First-principles data

We ran PBE+U on a two-dimensional (2D) nanosheet of MnPS3 (in-plane ε_xx = ε_yy = +1.5%) and found that its magnetization M is 1.0 μB/atom.
We ran BLYP on ZrRu2PbO6 (P4/mmm, tetragonal) and found that its magnetization M is 0.1 μB/atom.
We ran DFT (PBEsol) on Cr2SrBaO6 (Fm-3m, cubic) ((001) biaxial strain, ε_∥ = +3%, ε_⊥ = 0) and found that its magnetization M is 0.0 μB/atom.
We ran r2SCAN meta-GGA on GaPtRuMn (F-43m, cubic) and found that its magnetization M is 1.0 μB/atom.
When Co2Ge (Pnma, orthorhombic) is calculated with DFT (PBE), the magnetization M is 0.3 μB/atom.
We ran r2SCAN meta-GGA on CrAgSeTe (R3m, rhombohedral) (+3% (0001) biaxial strain) and found that its magnetization M is 0.7 μB/atom.
When NbVO4 (P-4m2, tetragonal) is calculated with r2SCAN meta-GGA, the magnetization M is 0.3 μB/atom.
We ran PW91 on Fe3Mn (P4/mmm, tetragonal) and found that its magnetization M is 1.8 μB/atom.
When Mn4Co3BaO12 (Im-3, cubic) is calculated with r2SCAN meta-GGA, the magnetization M is 1.1 μB/atom.
We ran rev-vdW-DF2 on La2RuAlO6 (P4/mmm) (at 12 GPa) and found that its magnetization M is 0.0 μB/atom.
When Ni3CuFe8 (P-3m1, trigonal) is calculated with AM05, the magnetization M is 1.8 μB/atom.
We ran r²SCAN+rVV10 on MoReTe4 (P-6m2) and found that its magnetization M is 0.2 μB/atom.
We ran TPSS on VF2 (P4_2/mnm, tetragonal) (+0.5% (001) biaxial strain) and found that its magnetization M is 1.0 μB/atom.
When FeCu2Se3 (P-6m2, hexagonal) is calculated with AM05 (remark: not the ground state), the magnetization M is 0.5 μB/atom.
We ran DFT (PBEsol) on awaruite (FeNi3) and found that its magnetization M is 1.2 μB/atom. In the lab, it shows a saturation moment per atom of 1.2 μB (Cu3Au type, ordered, approximate).
We ran DFT (PBE) on Fe2Ni2SiP (Pmc21) and found that its magnetization M is 0.5 μB/atom.
When HfWFe2 (P4/mmm) is calculated with DFT (PBEsol), the magnetization M is 0.5 μB/atom.
When Na2Mn2AsSb (P4mm) (-1.2% uniaxial strain along [110]) is calculated with DFT (PBE), the magnetization M is 0.0 μB/atom.
When Mn4PbBa3O12 (P-3m1, trigonal) is calculated with HSE06 hybrid DFT (remark: not the ground state), the magnetization M is 0.6 μB/atom.
We ran DFT-LDA on VNb2CN2 (I4mm, tetragonal) and found that its magnetization M is 0.0 μB/atom.
When AlNiNa2F7 weberite (sheared by +3.6% between the [100] and [001] axes) is calculated with r2SCAN meta-GGA, the magnetization M is 0.2 μB/atom. As measured, unstrained AlNiNa2F7 (Imma) has a saturation moment per atom of 0.00755 μB (spontaneous moment, extrapolated to 0 K, magnetisation).
We ran PBE+U on BiMn4CaO7 (C2, monoclinic) and found that its magnetization M is 0.0 μB/atom.
We ran DFT (PBEsol) on CrN (I4/mmm) (-4.5% biaxial strain in the (001) plane, other dimensions held) and found that its magnetization M is 0.0 μB/atom.
We ran B3LYP on RbNiCl3 (P63/mmc) (-2.25% biaxial strain in the (0001) plane) and found that its magnetization M is 0.4 μB/atom.